Calculated properties

HSE12s gives a neutral O interstitial in Rh2CuAgAl8 (space group P-1) (24-atom cell) a D(E) averaged from about 0.4 eV below to about 0.4 eV above EF of 0.212 states/eV per atom.

r²SCAN predicts that ordered In0.75Ga0.25P0.75As0.25 (space group Amm2) has an a of 4.137 angstrom, a unit-cell edge length b of 8.255 angstrom and a lattice parameter c of 11.70 angstrom.